harmonic transition-state theory on r²SCAN+rVV10//rev-vdW-DF2 run on the reaction cyclo[CH(SiCl)CHCHCHCH]* → (Cp)* + SiCl* on Si-terminated Mo5Si3(110) (remark: the same calculation in rev-vdW-DF2 missed its lab check on barriers) finished: log10 k_fwd (s⁻¹) at 200 °C = 3.9, log10 k_fwd (s⁻¹) at 300 °C = 5.6, log10 k_fwd (s⁻¹) at 400 °C = 6.8, base-10 logarithm of the per-site reverse rate constant in s⁻¹ at 300 °C and unit coverages = 8.4
RPBE run on Mg substituting for Sc at the Σ5 (310)[001] symmetric tilt grain boundary in L1_2-Al3Sc, 1.06 nm² per solute atom (remark: not checked against measurements) finished: ΔE_seg for the lowest-energy segregation site, bulk Al3Sc substitutional reference (negative = attractive) = -0.92 eV
HSE06 run on cubic Sc2O3 (space group Ia-3, no. 206), substitutional sodium impurity at the scandium site, substitutional site 8a, coordination number 6 with O ligands, mean bond length at the site 2.12 Å (remark: the host's gap may be too narrow) finished: trap level Et − Ev (2−/0) = 1.20 eV, trap depth Ec − Et (2−/0) = 4.51 eV
PBEsol ΔSCF on r²SCAN+rVV10 geometries run on bare monoclinic HfO2(-111), C atom (in C2H6N; bonded to 3 H and N; one of 2 alike) of the adsorbed product of the step SiH(NMe2)3 → SiH(NMe2)2* + NMe2*, coverage 0.76 per nm² (remark: its lab check passed, but had no case like this; the product may have lower forms) finished: C 1s core ionization energy (relative to the vacuum level of the surface with no adsorbate, calibrated using one experimental peak) = 290.04 eV
transition-state theory on HSE06-D3(BJ)//r²SCAN+rVV10 with a CCSD(T) cluster correction run on hydrogen-terminated silicon (110) with one Si-H bond per top-layer atom, etch step (*Si)(*SiH)Si(OH)2 + H2O(g) + H2O(g) → (*Si)Si(OH)3 + *SiH2 + H2O(g) (H2O breaking the Si-Si chain bond, with a second H2O as the proton's relay; once the site has reacted with 1 H2O), A_cell = 1.25 nm² (remark: r2SCAN+rVV10 missed its lab check on barriers) finished: log₁₀ of the surface reaction rate constant k (s⁻¹) from the adsorbed state at 25 °C = -23.2, log₁₀ of the surface reaction rate constant k (s⁻¹) from the adsorbed state at 250 °C = -8.5, log₁₀ of the surface reaction rate constant k (s⁻¹) from the adsorbed state at 600 °C = -0.7
RPBE ΔSCF on r²SCAN+rVV10 geometries run on bare Co(0001), C atom (in CO; bonded to O, and to 3 Co of the surface; one of 2 alike) of the adsorbed product of the step W(CO)5* → W(CO)4* + CO* (earlier: W(CO)6 dissociates at its bond to CO), coverage 1.19 per nm² (remark: its lab check passed, but had no case like this; the product may have lower forms) finished: C 1s core-level binding energy (CLBE, Fermi-level reference, aligned to one measured peak) = 285.22 eV
HSE06+rVV10 on r²SCAN+rVV10 geometries run on Ta adatom on monolayer 1H-MoS2 (free-standing, one S vacancy in the upper face) under 6% biaxial tension, adsorption from the upper side, 80 sheet atoms per supercell finished: E_HOMO vs. vacuum level on the side with the atom = -5.92 eV, LUMO level, with the atom-side vacuum level as zero = -5.12 eV
r²SCAN run on alpha-quartz SiO2 (space group P3221, no. 154), complex formed by a substitutional boron impurity at the silicon site and a substitutional nitrogen impurity at the oxygen site, most stable geometry for each charge state (remark: not checked against measurements) finished: relaxation volume of the defect with charge -1, electron chemical potential at the VBM = -10.2 Å3, relaxation volume in charge state -1 with the Fermi level at the conduction band minimum = -25.1 Å3